Calculated properties

Compound	Case	Theory	Remark	Result
*CH3CH(CH3)N → *CH3C(CH3)N + *H on the Al/Ni-terminated NiAl(110) facet	-	harmonic transition-state theory on rev-vdW-DF2	this method missed its lab check on barriers	lg(k_fwd/s⁻¹) at 200 °C 5.4; lg(k_fwd/s⁻¹) at 300 °C 6.7; lg(k_fwd/s⁻¹) at 400 °C 7.7; log10 of the reverse reaction rate per site in s⁻¹ at unit coverages and 300 °C 7.6
elementary step CH2CHCHCH2O* + * → CH2CHCHCH2* + O* on Rh(111)	-	harmonic transition-state theory on RPBE//rev-vdW-DF2	-	lg(k_fwd/s⁻¹) at 200 °C 6.4; lg(k_fwd/s⁻¹) at 300 °C 7.7; lg(k_fwd/s⁻¹) at 400 °C 8.6; log10 of the reverse reaction rate per site in s⁻¹ at unit coverages and 300 °C 1.7
elementary step CHCO* + * → CHC* + O* on Ru(0001)	-	harmonic transition-state theory on RPBE//rev-vdW-DF2	-	lg(k_fwd/s⁻¹) at 200 °C -2.1; lg(k_fwd/s⁻¹) at 300 °C 0.5; lg(k_fwd/s⁻¹) at 400 °C 2.3; log10 of the reverse reaction rate per site in s⁻¹ at unit coverages and 300 °C -4.9
reaction CO* → C* + O* on Si-terminated C54-TiSi2(111)	-	harmonic transition-state theory on RPBE//rev-vdW-DF2	the surface itself rearranges; a much lower path may exist; only an estimate, as no saddle converged	lg(k_fwd/s⁻¹) at 200 °C -2.1; lg(k_fwd/s⁻¹) at 300 °C 0.4; lg(k_fwd/s⁻¹) at 400 °C 2.1; log10 of the reverse reaction rate per site in s⁻¹ at unit coverages and 300 °C -4.5; log10 of the reaction probability per incident gas molecule at 300 °C -8.1
reaction Sc(MeCp)2* → Sc(MeCp)* + (MeCp)* on Al/Sc-terminated Al3Sc(111)	-	harmonic transition-state theory on RPBE//rev-vdW-DF2	DFT didn't follow the whole path	lg(k_fwd/s⁻¹) at 200 °C 9.4; lg(k_fwd/s⁻¹) at 300 °C 10.1; lg(k_fwd/s⁻¹) at 400 °C 10.6; log10 of the reverse reaction rate per site in s⁻¹ at unit coverages and 300 °C 7.0
Langmuir–Hinshelwood step Mo(CO)6* + O* → Mo(CO)5* + CO2* on the (110) surface of Mo precovered with 4.6 O per nm²	1.75 nm² cell	harmonic transition-state theory on rev-vdW-DF2	this method missed its lab check on clean surfaces' barriers; the barrier may be too high, as the path starts above the reactants' lowest state; may be too fast, as any rise to the separated fragments isn't counted	log10(kf/s⁻¹) at 200 °C, per site at unit coverages -7.5; log10(kf/s⁻¹) at 300 °C, per site at unit coverages -4.0; log10(kf/s⁻¹) at 400 °C, per site at unit coverages -1.5
the reaction CCHOH* → CCHO* + H* on Ir(111)	-	harmonic transition-state theory on r2SCAN+rVV10//rev-vdW-DF2	the same calculation in rev-vdW-DF2 missed its lab check on barriers	lg(k_fwd/s⁻¹) at 200 °C 7.8; lg(k_fwd/s⁻¹) at 300 °C 8.8; lg(k_fwd/s⁻¹) at 400 °C 9.4; log10 of the reverse reaction rate per site in s⁻¹ at unit coverages and 300 °C 9.2
the reaction SiH2CH3* → CH3* + SiH2* on Si-terminated tetragonal MoSi2(112)	-	harmonic transition-state theory on rev-vdW-DF2	this method missed its lab check on barriers; only an estimate, as no saddle converged	lg(k_fwd/s⁻¹) at 200 °C 2.9; lg(k_fwd/s⁻¹) at 300 °C 4.5; lg(k_fwd/s⁻¹) at 400 °C 5.7; log10 of the reverse reaction rate per site in s⁻¹ at unit coverages and 300 °C 1.7
elementary step CCN* + * → C2* + N* on NbSi2(10-12) with Si termination	-	harmonic transition-state theory on optB88-vdW//rev-vdW-DF2	the same calculation in rev-vdW-DF2 missed its lab check on barriers; the surface itself rearranges	lg(k_fwd/s⁻¹) at 200 °C 1.7; lg(k_fwd/s⁻¹) at 300 °C 3.8; lg(k_fwd/s⁻¹) at 400 °C 5.2; log10 of the reverse reaction rate per site in s⁻¹ at unit coverages and 300 °C 1.7
the reaction cyclo[CH(O)CH2CH2CHCHCH]* → chd* + O* on W(110)	chd: 1,3-cyclohexadiene	harmonic transition-state theory on RPBE//rev-vdW-DF2	-	lg(k_fwd/s⁻¹) at 200 °C 10.2; lg(k_fwd/s⁻¹) at 300 °C 10.7; lg(k_fwd/s⁻¹) at 400 °C 11.1; log10 of the reverse reaction rate per site in s⁻¹ at unit coverages and 300 °C -2.2
reaction Al(EtCp)(CH3)* → Al(EtCp)* + CH3* on Al/Ir-terminated IrAl(110)	-	harmonic transition-state theory on optB88-vdW//rev-vdW-DF2	the same calculation in rev-vdW-DF2 missed its lab check on barriers; close to its periodic image, so may depend on the cell's size; a lower path, on which other bonds change too, may exist; a much lower path may exist	lg(k_fwd/s⁻¹) at 200 °C -7.8; lg(k_fwd/s⁻¹) at 300 °C -4.4; lg(k_fwd/s⁻¹) at 400 °C -2.1; log10 of the reverse reaction rate per site in s⁻¹ at unit coverages and 300 °C -3.9
reaction Ta((CH3)3CN)(N(CH3)2)* → Ta(N(CH3)2)* + (CH3)3CN* on Si-terminated TaSi2(10-12)	-	harmonic transition-state theory on optB88-vdW//rev-vdW-DF2	the same calculation in rev-vdW-DF2 missed its lab check on barriers	lg(k_fwd/s⁻¹) at 200 °C -3.5; lg(k_fwd/s⁻¹) at 300 °C -0.6; lg(k_fwd/s⁻¹) at 400 °C 1.4; log10 of the reverse reaction rate per site in s⁻¹ at unit coverages and 300 °C 2.6